Computed values

According to r2SCAN, MgHfCo2 [Fm-3m] has a mean Bader charge (Mg) of 1.57 e, a mean Bader charge (Hf) of 1.23 e and a mean Bader charge (Co) of -1.40 e. At the r²SCAN+rVV10 level, C16H14Ag4I5N [Pc] shows an electrons per atom (filled shells, H 1s) of 0.7, a band centre from the valence band top (filled shells, H 1s) of -6.48 eV, an electrons per atom (filled shells, I 5p) of 5.5 and a band centre from the valence band top (filled shells, I 5p) of -1.91 eV. According to r2SCAN, Nb3Fe8Ir [P3m1] has a volume of 13.3 Å³ per atom. At the r²SCAN+rVV10 level, CsTl2F3 [Pmc21] shows an electron mass within layers of 0.36 m_e, an electron density of states mass of 0.91 m_e, an effective density of conduction states at 300 K of 2.2e+19 per cm³, a distance to the next conduction band of 0.58 eV, a hole mass of 1.3 m_e and a hole mass within layers of 0.95 m_e. According to HSE06, TlAgMnCl6 [P312] has a calculated least direct gap of 1.22 eV and a calculated band gap with spin-orbit coupling of 0.99 eV. According to r²SCAN+rVV10, KSrPuBr6 [P-31c] has a distance to the next valence band of its spin of 0.00 eV and a distance to the valence top of the other spin of 1.77 eV. At the r²SCAN+rVV10 level, C12H15NO [P21] shows an elastic constant (C11) of 18.5 GPa, an elastic constant (C12) of 6.8 GPa, an elastic constant (C13) of 9.4 GPa, an elastic constant (C22) of 20.0 GPa, an elastic constant (C23) of 8.4 GPa and an elastic constant (C33) of 15.6 GPa. According to r2SCAN, Sc4NSe2S [P2/m] has a shear modulus of 74.7 GPa, a Young's modulus of 182 GPa, a Poisson ratio of 0.22, a density of 4.60 g/cm³, a hydrostatic bulk modulus of 109 GPa and a universal anisotropy index of 0.19. According to r2SCAN, CaLa6Co3 [P21/m] has a nearest neighbours (La–Co) of 2.55 Å and a nearest neighbours (Ca–La) of 3.80 Å. According to r2SCAN, LaYMn2Si4 [Pm] has a bulk modulus of 91 GPa. According to r²SCAN+rVV10, CaAuBi [P63mc] has a sunlight absorbed by an opaque piece of 51 %, a daylight through a 10 nm film of 18 %, a width of hyperbolic range of 0.00 eV and a mean interband ε2 from 800 to 2500 nm of 12. According to HSE06, Li4Bi2O5 [P-1] has a calculated least direct gap of 3.59 eV, a calculated band gap with spin-orbit coupling of 3.47 eV and a calculated least direct gap with spin-orbit coupling of 3.49 eV. At the r2SCAN level, Sc4Nb2N3S3 [C2/c] shows a plasma frequency of 2.37 eV, a rms Fermi velocity of 3.05 ×10⁵ m/s, a resistivity times mean free path of 28.8 ×10⁻¹⁶ Ω m², a lowest plasma frequency of 1.52 eV, a highest plasma frequency of 2.85 eV and a resistivity times mean free path along best axis of 20.2 ×10⁻¹⁶ Ω m². According to HSE06, KPuSn2F8 [P-1] has a calculated least direct gap of 3.65 eV. At the r2SCAN level, Fr2CrI4 [I4/mmm] shows a mean spins with what they induce (Cr) of 4 μB. According to r²SCAN+rVV10, Ba2CuAsP [Cmc21] has an energy of formation of -0.95 eV per atom. According to r2SCAN, Pd2Cu [P63/mmc] has a resistivity times mean free path along worst axis of 16.3 ×10⁻¹⁶ Ω m². At the r²SCAN+rVV10 level, La4CuAu2Sb8 [I-42m] shows an electrons per atom (filled shells, La 5d) of 2.2, a band centre from the Fermi level (filled shells, La 5d) of -2.59 eV, an electrons per atom (filled shells, La 4f) of 0.2, a band centre from the Fermi level (filled shells, La 4f) of -1.46 eV, an electrons per atom (filled shells, Cu 3d) of 9.8 and a band centre from the Fermi level (filled shells, Cu 3d) of -2.82 eV. At the r2SCAN level, Y3Mg2Au3Zn [Amm2] shows an elastic constant (C44) of 27.7 GPa, an elastic constant (C55) of 40.5 GPa and an elastic constant (C66) of 42.1 GPa. At the r²SCAN+rVV10 level, Ba8Sb5I [I-4] shows an electrons per atom (filled shells, Ba 5p) of 6.0, a band centre from the valence band top (filled shells, Ba 5p) of -13.51 eV, an electrons per atom (filled shells, Sb 5s) of 1.8, a band centre from the valence band top (filled shells, Sb 5s) of -7.70 eV, an electrons per atom (filled shells, Sb 5p) of 5.0 and a band centre from the valence band top (filled shells, Sb 5p) of -0.90 eV. At the r²SCAN+rVV10 level, RbCaSbS4 [P21/m] shows a mean Bader charge (Rb) of 0.85 e, a mean Bader charge (Ca) of 1.56 e, a mean Bader charge (Sb) of 1.64 e and a mean Bader charge (S) of -1.01 e. At the r²SCAN+U+rVV10 level, Rb3Co2Cl8 [R-3m] shows a mean Bader charge (Rb) of 0.88 e, a mean Bader charge (Co) of 1.31 e and a mean Bader charge (Cl) of -0.66 e. According to r2SCAN, CaZnSi2O6 [C2/c] has a mean Bader charge (Ca) of 1.62 e, a mean Bader charge (Zn) of 1.35 e, a mean Bader charge (Si) of 3.33 e and a mean Bader charge (O) of -1.61 e. According to r2SCAN, ordered Hg0.5Zn0.5S [Cm] has a gap slope with pressure of 34.1 meV/GPa, a calculated gap slope with log volume of -2.31 eV, a calculated least direct gap slope with log volume of -2.31 eV and a hydrostatic bulk modulus of 67.5 GPa.